Calculated properties

r2SCAN+rVV10+SOC run on phosphorus occupying one selenium site in a single layer of 2H-WSe2 in vacuum with both in-plane lattice constants expanded by 4% (remark: such values missed their lab check) finished: transition level above valence band (+1/0) = -0.34 eV, transition level below conduction band (+1/0) = 1.30 eV, transition level relative to the vacuum level (+1/0) = -5.60 eV, transition level above valence band (0/-1) = 0.46 eV, transition level below conduction band (0/-1) = 0.50 eV, transition level relative to the vacuum level (0/-1) = -4.80 eV
HSE06 run on diamond cubic Si [Fd-3m], Bi on Si's site next to a vacancy of Si, in its lowest form at each charge (remark: the spin is unsure) finished: transition level above valence band (0/-1) = 0.75 eV, pressure coefficient of the transition level's height above the valence band (0/-1) = -23 meV/GPa, pressure coefficient of the transition level's depth below the conduction band (0/-1) = 5 meV/GPa
r2SCAN with HSE06 band edges run on WO3 [P21/c], Ru interstitial (remark: a lower state may be missing; less sure for a partly filled d or f shell; an unsure finite-size correction; the host's gap is unsure) finished: transition level above valence band (+6/+5) = 0.97 eV, transition level below conduction band (+6/+5) = 2.14 eV, transition level above valence band (+5/+4) = 1.68 eV, transition level below conduction band (+5/+4) = 1.43 eV
HSE06 run on ordered In0.25Al0.75As [P-43m], P interstitial, atomically ordered alloy (remark: a lower state may be missing; this method missed its lab check) finished: transition level above valence band (+1/-1) = 1.24 eV, transition level below conduction band (+1/-1) = 0.91 eV
HSE06 run on alpha-GaN, Ga-site Ca complexed with Ga-site Fe, lowest formation energy configuration for each q (remark: not checked against measurements) finished: transition level above valence band (+1/0) = 0.08 eV, pressure coefficient of the transition level's height above the valence band (+1/0) = -6 meV/GPa, pressure coefficient of the transition level's depth below the conduction band (+1/0) = 44 meV/GPa
G0W0@r2SCAN + r2SCAN+rVV10 relaxation energies run on ordered GeSe0.25S0.75 [P-1], Ge-site Ni, chemically ordered alloy, 2i site, 3 S neighbors, mean bond length 2.44 Å (remark: less sure for a partly filled d or f shell; not converged with the cell's size; not checked against measurements) finished: transition level above valence band (-1/-2) = 1.46 eV
HSE06 + a hydrogenic model with r2SCAN's band mass run on ordered Mg0.25Zn0.75Se [P-43m], Zn-site Er, atomically ordered alloy (remark: the host's gap may be too narrow; this method missed its lab check; 4f levels left out) finished: transition level above valence band (+1/0) = 2.61 eV, transition level below conduction band (+1/0) = 0.03 eV
r2SCAN with HSE06 band edges run on cuprite Cu2O, N interstitial (remark: a lower state may be missing; spin-orbit coupling matters here, and is left out) finished: transition level above valence band (+1/0) = 0.95 eV, transition level below conduction band (+1/0) = 1.08 eV
DD-r2SCAN run on m-HfO2, O-site C complexed with Hf-site Sr, lowest formation energy configuration for each q (remark: the pair may not be bound; its two charges lie on unlike sites or axes; not checked against measurements) finished: transition level above valence band (-2/-3) = 4.34 eV, pressure coefficient of the transition level's height above the valence band (-2/-3) = 38 meV/GPa, pressure coefficient of the transition level's depth below the conduction band (-2/-3) = -30 meV/GPa
r2SCAN with HSE06 band edges run on Ga3AlP4 [P-43m], interstitial Ta, an ordered alloy (remark: a lower state may be missing; spin-orbit coupling matters here, and is left out; less sure for a partly filled d or f shell; a charge may not be stable; an unsure finite-size correction) finished: transition level above valence band (+4/+2) = 0.01 eV, transition level below conduction band (+4/+2) = 2.28 eV
HSE06 + a hydrogenic model with r2SCAN's band mass run on Al8SbAs7 [F-43m], Te on As's site, an ordered alloy, on the 24g site with 4 Al neighbours at a mean 2.47 Å (remark: this method missed its lab check) finished: transition level above valence band (+1/0) = 1.63 eV, transition level below conduction band (+1/0) = 0.03 eV
r2SCAN with HSE06 band edges run on zircon-type ZrSiO4, Au interstitial (remark: a lower state may be missing; spin-orbit coupling matters here, and is left out; less sure for a partly filled d or f shell; a charge may not be stable; the carriers may be the host's own; an unsure finite-size correction; the host's gap may be too narrow) finished: transition level above valence band (+4/+3) = 0.14 eV, transition level below conduction band (+4/+3) = 6.31 eV
r2SCAN with HSE06 band edges run on ordered Ga0.25Al0.75P [P-43m], N interstitial, atomically ordered alloy (remark: a lower state may be missing; a charge may not be stable) finished: transition level above valence band (+2/+1) = 0.04 eV, transition level below conduction band (+2/+1) = 2.26 eV
DD-RSH-CAM run on luzonite Ga0.75Al0.25As, Al-site Sr, atomically ordered alloy (remark: a lower state may be missing; this method missed its lab check) finished: transition level above valence band (0/-1) = 0.52 eV, transition level below conduction band (0/-1) = 1.37 eV
HISS run on zinc-blende InP [F-43m], Sb on In's site, net spin 0 μB at charge +2 and 1 μB at charge +1 (remark: this method missed its lab check) finished: transition level above valence band (+2/+1) = 1.09 eV, transition level below conduction band (+2/+1) = 0.64 eV
r2SCAN with HSE06 band edges run on ordered Mg0.5Zn0.5O [Pmc21], Zn-site Ru, atomically ordered alloy (remark: less sure for a partly filled d or f shell; an unsure finite-size correction; the host's gap may be too narrow) finished: transition level above valence band (+3/+2) = 0.56 eV, transition level below conduction band (+3/+2) = 3.30 eV